Calculated properties

## amorphous mixed oxide of indium, gallium and zinc in the atomic proportions 10:1:1, O atom (bonded to 3 In; 2.60 Å from the defect) at interstitial H (charge +1; as a hydroxyl; nearest metals In at 2.7 Å, In at 2.7 Å, In at 2.7 Å, In at 3.2 Å and In at 3.2 Å)
r²SCAN results
remark: not checked against measurements; a learned potential made the glass; the structure isn't a minimum in HSE06; without the cell's charged background, about 0.2 eV higher per unit of positive charge; with the core hole its sign may differ
O 1s XPS binding energy shift (initial-state approximation) referenced to the mean of all O sites in the defect-free film: -0.36 eV
initial-state oxygen 1s core-electron binding energy minus that of the same atom without the defect: 0.09 eV

## clean adatom-covered Ge(111)-(2×2) surface, reaction Si4H10(g) → Si2H5* + Si2H5* (dissociative adsorption; Si2H5 goes to the Ge rest atom and Si2H5 to the Ge adatom) at an adatom and the nearest rest atom (bare Ge and bare Ge), 1.66 nm² cell
HSE06-D3(BJ)//r²SCAN+rVV10 results
remark: r2SCAN+rVV10 missed its lab check on barriers
E_a from the adsorbed state: 0.67 eV
ΔE‡ measured from the infinitely separated reactants: -0.23 eV
activation energy for the back reaction: 1.69 eV
overall kinetic barrier (largest cumulative energy climb between any state and a later one): 0.67 eV

## CH3CH2OH* → CH2CH2OH* + H* on Ru(0001) at a MeCp precoverage of 1.9 nm⁻², 1.59 nm² cell
RPBE//rev-vdW-DF2 results
remark: the clean surface's cell may differ in width
difference in gas-referenced transition-state energy between the covered and clean surfaces (covered − clean): 0.52 eV

## zircon (O4SiZr), oxygen-site nitrogen (N_O)
r²SCAN with HSE06 band edges results
remark: the host's gap may be too narrow; this method missed its lab check
acceptor ionization energy (0/-): 2.52 eV
acceptor level (0/-) below E_c: 3.92 eV

## AlAs (F-43m) with O on 1.56% of the As sites (3.4×10²⁰ cm⁻³), periodic array of neutral dopants, at the undoped r2SCAN lattice, site symmetry 3m, no spin-orbit coupling
r²SCAN results
remark: not checked against measurements
relative conduction band velocity at E_F assuming one electron per dopant (doped over undoped, with the dopant-array band-folding correction): 0.98
Bloch spectral weight of the unfolded CB where E_F would lie if each dopant donated one electron: 86 %
O-derived fraction of the conduction band (CB) at the nominal Fermi level for one electron per impurity: 1.1 %
contribution of the replaced host atom to the conduction band before doping, at the Fermi level for one electron per dopant: 0.7 %

## missing gallium atom with 2 added H near the interface of amorphous Al2O3 on amorphous InGaZnO4, 2.2 Å into the amorphous InGaZnO4 from interface 1
HSE results
remark: one site in one model; includes a wider rearrangement of the stack; not checked against measurements
binding energy of 2 H relative to free atoms (positive = bound), in charge state +3 before and after: 8.31 eV
binding energy of 2 H relative to free atoms (positive = bound), in charge state +2 before and after: 8.36 eV
binding energy of 2 H relative to free atoms (positive = bound), in charge state +1 before and after: 8.62 eV
binding energy of 2 H relative to free atoms (positive = bound), in charge state 0 before and after: 8.16 eV
binding energy of 2 H relative to free atoms (positive = bound), with the Fermi level at midgap of amorphous InGaZnO4: 8.62 eV

## corundum (Al2O3), complex of oxygen-site chlorine and aluminum-site yttrium (Cl_O–Y_Al), charge 0, spin 1/2, about C1 symmetry, nucleus: Al with 6 O at 1.83 to 2.02 Å, 2.89 Å from the atom with the most spin
r²SCAN on HSE06 geometries results
remark: this charge is never the stable one; the sign means little, as η is near 1
aluminum-27 nuclear quadrupole coupling eQV_zz/h: -3.50 MHz

## protonolysis reaction RuHF4(g) + H2(g) → RuH2F3(g) + HF(g)
PW6B95-D3(BJ)//ωB97X-D3(BJ) results
remark: the same calculation in ωB97M-V missed its lab check on activation energies; a lower saddle may exist; one step's saddle wasn't found in DFT
relative enthalpy of the transition state at 298 K, quartet path, step 1/2, versus separated reactants: 149.3 kJ mol⁻¹